Calculated properties

1. Heusler LuCu2In [Fm-3m]: r2SCAN net magnetic moment 0.00 μB per atom
2. BiCdO2Br [P21/m]: r2SCAN+rVV10 net magnetic moment 0.00 μB per atom
3. intermetallic Th2Rh2Pb [P4/mbm, No. 127]: r2SCAN net magnetic moment 0.00 μB per atom
4. Rh4P5Te3 [R3, No. 146]: r2SCAN net magnetic moment 0.00 μB per atom